Simulation summary

BeHg3TeS3 (R3m) by r2SCAN -> average electron effective mass 0.10 m_e